Simulation summary

Crystal & System & Method & Remark & Result \\
\hline
a free-standing (001) film of 6 cation layers cut from polar orthorhombic (Pca21) ZrO2 & polar axis c, 1×2 cell, with 2 × (OH⁻ added on the positive face and H⁺ added on the negative face), doped with 1 Mg for Zr and 1 O vacancy per 53 Å² cell, dopants in the middle layers & r2SCAN+rVV10 & not checked against measurements; the doped film is only metastable; includes a rearrangement of a face & solution energy (taking up rock-salt MgO and giving off monoclinic ZrO2) 0.763 eV per Mg \\
a free-standing (001) film of 6 cation layers cut from monoclinic (P21/c) HfO2 & 2×1 cell, bare, doped with 1 Mg for Hf and 1 O vacancy per 53 Å² cell, dopants in the second cation layer & one-shot HSE06 on r2SCAN+rVV10 orbitals and geometries & not checked against measurements & solution energy (taking up rock-salt MgO and giving off monoclinic HfO2) 0.971 eV per Mg \\